Pd₉Ca₂As₃ (#15) | DFT-r2SCAN | rigidity modulus: 22 GPa | elastic modulus: 62 GPa
MoZrHf₁₄O₃₂ (#1) | DFT-r2SCAN | rigidity modulus: 103 GPa | elastic modulus: 265 GPa
Zn₂Pt₂Ba₃As₄ (#164) | DFT-r2SCAN | rigidity modulus: 32 GPa | elastic modulus: 84 GPa
Cd₂HgTe₂Se (#36) | r²SCAN+rVV10 | rigidity modulus: 13 GPa | elastic modulus: 36 GPa
hcp yttrium | DFT-r2SCAN | rigidity modulus: 28 GPa | elastic modulus: 70 GPa; vs lab value: shear modulus = 25.5 GPa (α), Young's modulus = 66.3 GPa (α)
rock-salt MgS (Fm-3m) | DFT-PBEsol | rigidity modulus: 55 GPa | elastic modulus: 133 GPa
Al₄La (#139) | r²SCAN+rVV10 | rigidity modulus: 31 GPa | elastic modulus: 82 GPa
RuSc₁₆Bi₁₅O₄₈ (#146) | DFT-r2SCAN | rigidity modulus: 44 GPa | elastic modulus: 116 GPa
Fe₃ZrGe₂ (#62) | DFT-r2SCAN | rigidity modulus: 63 GPa | elastic modulus: 165 GPa
WLa₂SrO₇ (#14) | DFT-r2SCAN | rigidity modulus: 53 GPa | elastic modulus: 137 GPa
MgCu₇Sb₈F₄₈ (#225) | DFT-r2SCAN | rigidity modulus: 20 GPa | elastic modulus: 56 GPa
ZnLa₂Ge₃ (#44) | DFT-r2SCAN | rigidity modulus: 46 GPa | elastic modulus: 114 GPa